{"formula": "wurtzite GaN", "case": "+4.5% [0001]/[1-100] shear strain", "xc": "PBEsol", "energy relative to the unstrained structure [meV atom⁻¹]": 6.559, "shear stress component [GPa]": 4.091}
{"formula": "NbTaO2Br4I2", "sg": "No. 8", "case": "-0.8% [001] uniaxial strain", "xc": "r²SCAN+D3(BJ)", "energy relative to the unstrained structure [meV atom⁻¹]": 0.087, "axial stress under uniaxial loading (tensile positive) [GPa]": -0.128}
{"formula": "Cu2AgPS4", "sg": "No. 31", "case": "+2.4% axial strain along [010] at fixed cross-section", "xc": "PBEsol", "energy relative to the unstrained structure [meV atom⁻¹]": 3.714, "axial stress under uniaxial loading (tensile positive) [GPa]": 2.729}
{"formula": "MgCd3S3Se", "sg": "P3m1", "case": "+2.4% biaxial strain in the (0001) plane, other dimensions held", "xc": "WC", "energy relative to the unstrained structure [meV atom⁻¹]": 11.53, "average of the two in-plane principal stresses (tension taken as positive) [GPa]": 2.882}
{"formula": "silver gold selenide Ag3AuSe2", "sg": "No. 155", "case": "+2% axial strain along [11-20] at fixed cross-section", "xc": "r²SCAN", "energy relative to the unstrained structure [meV atom⁻¹]": 1.771, "axial stress under uniaxial loading (tensile positive) [GPa]": 1.269}
{"formula": "SnPbSSe", "sg": "No. 160", "case": "(0001)-plane biaxial strain: -1%", "xc": "PBEsol", "energy relative to the unstrained structure [meV atom⁻¹]": 1.403, "average of the two in-plane principal stresses (tension taken as positive) [GPa]": -0.814}
{"formula": "Cd3Hg3Se2Te4", "sg": "Cm", "case": "-1.2% uniaxial strain along [010]", "xc": "PBEsol", "energy relative to the unstrained structure [meV atom⁻¹]": 0.591, "axial stress under uniaxial loading (tensile positive) [GPa]": -0.488}
{"formula": "chalcopyrite GaCuS2", "case": "-1% [110] uniaxial strain", "xc": "PET-OMat-S (machine-learned potential)", "energy relative to the unstrained structure [meV atom⁻¹]": 0.503, "axial stress under uniaxial loading (tensile positive) [GPa]": -0.900}
{"formula": "ferroelectric NbLiO3", "sg": "No. 161", "case": "-1.2% [0001] uniaxial strain", "xc": "optPBE-vdW", "energy relative to the unstrained structure [meV atom⁻¹]": 1.024, "axial stress under uniaxial loading (tensile positive) [GPa]": -2.284}
{"formula": "ordered Sc0.75Al0.25N", "sg": "No. 139", "case": "(001)-plane biaxial strain: -0.5%", "xc": "r²SCAN", "energy relative to the unstrained structure [meV atom⁻¹]": 0.842, "average of the two in-plane principal stresses (tension taken as positive) [GPa]": -2.241}
{"formula": "lithium thallium aluminum selenide Li2TlAlSe4", "sg": "No. 82", "case": "(001)-plane biaxial strain: -3%", "xc": "PBEsol", "energy relative to the unstrained structure [meV atom⁻¹]": 4.949, "average of the two in-plane principal stresses (tension taken as positive) [GPa]": -1.114}
{"formula": "fcc Au", "case": "(111)-plane biaxial strain: +3%", "xc": "r²SCAN+rVV10", "remark": "doubtful", "energy relative to the unstrained structure [meV atom⁻¹]": 9.420}